We ran hybrid DFT (HSE06) on N at an interstitial site in corundum (aluminium oxide) (minimum-energy configuration at every charge state) (remark: the same atoms are lower as another defect; a doubtful state; not checked against measurements) and found that its ΔE^f (q = -3, E_F = E_v, hydrostatic, ΔV/V_0 = -1.5%) is 438 meV, its ΔE^f (q = -3, E_F = E_v, hydrostatic, ΔV/V_0 = +1.5%) is -441 meV, its ΔE_form (-2% biaxial strain, (001) plane, q = -3, E_F at VBM) is 839 meV, its ΔE_form (+2% biaxial strain, (001) plane, q = -3, E_F at VBM) is -1496 meV, its E_form(ε = -1%) − E_form(ε = 0), uniaxial σ ∥ [100], q = -3, E_F = E_V, lowest-energy orientation is 111 meV and its E_form(ε = +1%) − E_form(ε = 0), uniaxial σ ∥ [100], q = -3, E_F = E_V, lowest-energy orientation is -295 meV. When F substituting for O in monoclinic hafnium dioxide (minimum-energy configuration at every charge state) is calculated with hybrid DFT (HSE06) (remark: not checked against measurements), the ΔE^f (q = +1, E_F = E_v, hydrostatic, ΔV/V_0 = -1.5%) is -3 meV, the ΔE^f (q = +1, E_F = E_v, hydrostatic, ΔV/V_0 = +1.5%) is -14 meV, the ΔE_form (-2% biaxial strain, (001) plane, q = +1, E_F at VBM) is -70 meV, the ΔE_form (+2% biaxial strain, (001) plane, q = +1, E_F at VBM) is 1 meV, the change in defect formation energy at -1% strain under uniaxial stress along [100], charge state +1, Fermi level at the VBM is -28 meV and the change in defect formation energy at +1% strain under uniaxial stress along [100], charge state +1, Fermi level at the VBM is 24 meV.